Calculations on the point defect Hg_Zn (site 2 of 2) in β-ZnP2 in P21/c, monoclinic (substituted fraction x = 1/16) with PET-OMat-S (machine-learned potential) yield a substitutional energy of 0.98 eV.
Calculations on the point defect Al_i^× in rhombohedral Al2Mg3Se6 in R3, rhombohedral (pure-element reservoirs, 33-atom supercell) with DFT-r2SCAN yield a ΔE_f of 2.19 eV.
Calculations on the (10-10) surface of BaCa3Pd in P63/mmc (7.0 Å film) with optB88-vdW yield a vacuum work function of 2.56 eV.
Calculations on the (110) surface of LuZn2 in Imma (3.7 Å film) with HISS yield a vacuum work function of 3.49 eV.
With EAM (force field), we obtain for tetragonal AgCoZr4 in P4/mmm, tetragonal a c44 of 63.38 GPa, a Poisson's ratio (Hill) of 0.369, a longitudinal acoustic velocity (polycrystalline average) of 4.484 km/s, a transverse elastic wave velocity in the polycrystal of 2.044 km/s and a Debye temperature Θ_D from the average sound velocity of 253.3 K.
With DFT-PBEsol, we obtain for orthorhombic Al2RhLa in Cmcm, orthorhombic (remark: without LO-TO splitting) a maximum zone-center phonon frequency (no LO-TO splitting) of 313 cm^-1.
Calculations on the point defect Mg_i^× in cubic MgRbCl3 in Pm-3m, cubic (pure-element reservoirs, 40-atom supercell) with DFT-PBEsol yield a ΔE_f of 3.63 eV.
With DFT-HSE06, we obtain for the point defect V_Ga^× (site 1 of 3) in tetragonal Ga6PAs5 in P-4m2, tetragonal (pure-element reservoirs, 24-atom supercell) (remark: doubtful: it includes the strain energy of another functional's geometry) a ΔE_f of 4.25 eV.